DFT results

According to PBEsol, CuNi5S4 (C2) has a V/N of 13.1 Å^3/atom. At the r2SCAN level, CaAl2GeO6 (P21/c) shows a crystal density of 3.98 g/cm3, an energy above the convex hull of competing phases of 43 meV atom⁻¹ and a cohesive energy of 5.93 eV/atom. According to r2SCAN, Nb3CuB3 (niobium copper boride) (Cmcm, No. 63) has a magnetic moment of 0.00 μ_B/atom. According to Boltzmann equation in r²SCAN+U, BaCr2VO6 (C2/m) has a coherence fraction κ$_C$/κ$_L$ at 300 K (r2SCAN+U, BTE) of 3.75 % and a r2SCAN+U average phonon linewidth-to-frequency ratio at 300 K of 1.3 %. According to r²SCAN+rVV10, Cu$_2$CdPtO$_4$ (C2/m) has a shear modulus of elasticity of 35 GPa and an elastic modulus (E) of 96 GPa. According to r2SCAN, ScOs2 (P63/mmc) has a minimum directional plasma frequency of 3.12 eV, a maximum plasma frequency over all directions of 5.45 eV, an rms Fermi velocity of 3.48 10⁵ m/s, a resistivity × mean free path (ρλ) of 11.0 10⁻¹⁶ Ω m², a minimum ρλ over the transport axes of 6.2 10⁻¹⁶ Ω m² and a resistivity scaling figure of merit ρ$_0$ × λ (worst axis) of 17.7 10⁻¹⁶ Ω m². At the HSE06 level, SrCdO2 (strontium cadmium oxide) (Fd-3m, No. 227) shows a HSE06 Fermi surface complexity factor for electrons of 1, a HSE06 electron effective mass along the lightest direction of 0.30 mₑ, a m$_e$* (HSE06, heaviest direction) of 0.30 mₑ, a HSE06 minimum direct CB1–CB2 splitting near the CBM of 2.38 eV, an assured HSE06 conduction-band complexity factor of 1 and an assured DOS mass m$_d$* for electrons from HSE06 of 0.29 mₑ. At the r2SCAN level, ZnGa$_2$GeN$_4$ (I-42m) (temperature: 300) shows a κ$_L$,c(300 K) from DFT (r2SCAN) + phonon BTE of 88.56 W/(m K). At the r²SCAN+rVV10 level, SmHgW2O8 (P-1) shows a bulk modulus B$_0$ of 46 GPa. At the r2SCAN level, TlGdTi$_2$O$_6$(210) surface (Pmn2$_1$) shows a γ$_{surf}$ of 0.52 J m⁻². At the r²SCANh level, Sb$_2$SiO$_5$ (Cmc2$_1$) shows a formation energy of -1.95 eV/atom. According to r²SCAN+rVV10, GeSiB$_5$ (Cm) (temperature: 300) has a LTC in the direction of easiest heat flow at 300 K from the phonon Boltzmann equation at the r2SCAN level of 73.99 W/(m K), a r2SCAN-BTE orientationally averaged lattice thermal conductivity at 300 K in the isotopically pure limit of 78.16 W/(m K), a four-phonon scattering fraction for heat-carrying modes at 300 K from the Boltzmann transport equation with r2SCAN of 1.6 %, a thermal-conductivity-weighted median phonon mean free path at 300 K from r2SCAN BTE calculations of 582.6 nm, a phononic thermal conductivity κ$_{ph}$ parallel to the crystallographic a axis at 300 K from the BTE at the r2SCAN level of 64.43 W/(m K) and a BTE-calculated b-direction phonon thermal conductivity κ$_{ph}$ at 300 K in r2SCAN of 73.99 W/(m K). At the r2SCAN level, Hf2Ti3GeO12 (P-1) shows a crystal density of 6.85 g/cm3, an energy above the convex hull of competing phases of 21 meV atom⁻¹ and a cohesive energy of 6.82 eV/atom. According to r2SCAN, ScIrS3 (R-3) has a crystal density of 5.96 g/cm3, an energy above the convex hull of competing phases of 105 meV atom⁻¹ and a cohesive energy of 5.25 eV/atom. At the r2SCAN level, SiB$_4$P$_3$ (P-43m) shows a formation energy of -0.24 eV/atom. At the HSE06 level, MnAl$_4$As$_4$Se (R3m) shows a calculated direct gap E$_g$^dir of 2.01 eV, a crystal density of 3.84 g/cm3 and an energy above the convex hull of competing phases of 22 meV atom⁻¹.